First-principles data

r2SCAN gives the recoil ejection of Cl from the surface of initially bare cubic TaN(100), then modified (added Cl: 7.8 per nm²) (momentum imparted along the outward normal to the topmost atom, Cl, held to the surface by 1 Cl-Ta bond, 0.77 nm² surface cell at 0 K) a chlorine–tantalum bond length to the surface before the kick of 2.30 Å, a QTAIM charge of the kicked Cl atom prior to the kick of -0.51 e and an avg. Bader charge (bonded Ta neighbors, pre-kick) of 2.14 e.